{"formula": "orthorhombic InCu3O2", "sg": "#72", "case": "cadmium-for-indium substitution (Cd(In)), with 16.7% cadmium", "xc": "GGA-PBEsol", "density of electronic states g(E) within roughly 0.4 eV on either side of the Fermi level [states/eV per atom]": 0.226}
{"formula": "Rh3Pt12Cu", "sg": "P4/mmm", "case": "Fe substituting for Pt (site 3 of 5), 8.33% Fe", "xc": "GGA-PBEsol", "density of electronic states g(E) within roughly 0.4 eV on either side of the Fermi level [states/eV per atom]": 1.274, "spin polarisation of the electronic states near the Fermi level [%]": -1.13, "net μ_spin per cell [Bohr magnetons]": 4.224, "maximum local spin moment [Bohr magnetons]": 3.155}
{"formula": "tetragonal BaSr4Zn", "sg": "#123", "case": "aluminum-for-zinc substitution (Al(Zn)), sublattice concentration 1/4", "xc": "r²SCAN", "density of electronic states g(E) within roughly 0.4 eV on either side of the Fermi level [states/eV per atom]": 1.142}
{"formula": "monoclinic Sr2WAgO6", "sg": "#12", "case": "neutral missing oxygen atom (v(O)) (next to 1 W), 30 atoms/cell", "xc": "HSE", "remark": "doubtful: a missing or small moment may come from starting with too little spin, or none", "density of electronic states g(E) within roughly 0.4 eV on either side of the Fermi level [states/eV per atom]": 0.096}
{"formula": "cubic ScIrCoGa", "sg": "#216", "case": "niobium-for-scandium substitution (Nb(Sc)), sublattice concentration 1/8", "xc": "r2SCAN+rVV10", "density of electronic states g(E) within roughly 0.4 eV on either side of the Fermi level [states/eV per atom]": 0.367, "spin polarisation of the electronic states near the Fermi level [%]": 26.70, "net μ_spin per cell [Bohr magnetons]": 3.254, "maximum local spin moment [Bohr magnetons]": 0.980}
{"formula": "monoclinic Y3Pt2Ni", "sg": "#11", "xc": "r²SCAN", "density of electronic states g(E) within roughly 0.4 eV on either side of the Fermi level [states/eV per atom]": 0.620}
{"formula": "A15 Cr3Pt", "sg": "#223", "case": "rhenium-for-platinum substitution (Re(Pt)), with 25% rhenium", "xc": "r²SCAN", "density of electronic states g(E) within roughly 0.4 eV on either side of the Fermi level [states/eV per atom]": 1.195}
{"formula": "Ba2Pt6GaGe", "sg": "R-3m", "case": "neutral Ga-on-Pt antisite, 30-atom cell", "xc": "HISS", "density of electronic states g(E) within roughly 0.4 eV on either side of the Fermi level [states/eV per atom]": 0.312}